First-principles data

When MgZnO2 (Pmc21) with Mo replacing 6.25% of the Zn atoms, i.e. 1.3×10²¹ Mo atoms per cm³ (ordered alloy, periodic array of neutral dopants, at the undoped r2SCAN lattice, site symmetry 1, no spin-orbit coupling) is calculated with TASK on r²SCAN geometries (remark: not checked against measurements; another form is close in energy, and other methods may prefer it), the calculated mean energy of the second-lowest majority-spin Mo d level in the gap (above the valence band edge) is 2.31 eV, the calculated bottom of the second-lowest majority-spin Mo d level in the gap (above the valence band edge) is 2.30 eV, the calculated top of the second-lowest majority-spin Mo d level in the gap (above the valence band edge) is 2.32 eV, the filling of the second-lowest majority-spin Mo d level in the gap is 100 % and the share on Mo of the second-lowest majority-spin Mo d level in the gap is 77 %.